First-principles data

Compound; Symmetry; Theory; Remark; Mean electron mass [electron masses]
orthorhombic BeCaP2Sr; Cmc21, no. 36; EV93; -; 0.42
tetragonal BaLiP; P4/nmm, no. 129; r2SCAN meta-GGA; doubtful; 0.21
Ag2In2Te3Se; C2; r2SCAN+D3(BJ); -; 0.06
cubic HfLiPbRh; F-43m, no. 216; r2SCAN meta-GGA; doubtful; 2.05
BaAg2Te2; P-3m1; HSE06 hybrid DFT; -; 0.15
monoclinic HSSeY; P21/m, no. 11; mTASK; -; 1.36
monoclinic S2SeSr6Te3; C2, no. 5; DFT (PBEsol); doubtful; 0.38
rhombohedral Ge7Si3; R3m, no. 160; DFT (PBEsol); doubtful: the gap is so narrow that the bands may be inverted; 0.26
rhombohedral Pb5Se4Te; R3m, no. 160; BEEF-vdW; -; 0.45
monoclinic Cs5F4H; C2/m, no. 12; DFT (PBEsol); doubtful; 0.67
CdZn3Te2S2; Amm2; mTASK; -; 0.20
rhombohedral Al4Ge3O14Si; R-3m, no. 166; r2SCAN+D3(BJ); -; 0.33
trigonal Ge6SSeTe4; P3m1, no. 156; rVV10; -; 0.26
orthorhombic AlAs5Ga3In; Imm2, no. 44; DFT (PBEsol); -; 0.03
ScFBrI; R3m; BEEF-vdW; doubtful; 1.50
rhombohedral O6Sc2TiZn; R-3, no. 148; r2SCAN meta-GGA; doubtful; 1.81
rhombohedral HfO6Pb2Ti; R3, no. 146; LAK; -; 0.93
monoclinic CaNaS2Tl; C2/m, no. 12; DFT (PBEsol); -; 0.48
rhombohedral NaH3N3C3O3Cl; R3m, no. 160; DFT (PBEsol); doubtful; 5.69
Sr4ZrPb3O12; P-1; mBEEF; -; 0.61
monoclinic GaInO8V2; C2/m, no. 12; r2SCAN+D3(BJ)-ATM; -; 3.19
Pb3CdSTe3; R3m; MS2; -; 0.22
monoclinic AuClCs3I2Rb; Pm, no. 6; DFT (PBEsol); doubtful; 0.63
Ca3ZnN2O; P4/mmm; DFT (PBEsol); -; 1.02